formula	system	theory	remark	ΔE vs. 0.25 CaTiO3 (perovskite) + 0.75 YAlO3 (perovskite) [meV per formula unit]
perovskite-type CaTiO3 in which yttrium replaces 6 of the calcium atoms and aluminum replaces 6 of the titanium atoms in 8 formula units	one SQS supercell, lattice and ions fully relaxed	r²SCAN+rVV10	not checked against measurements; the perovskite cell's tilts and polarity may come from its cation order	59.5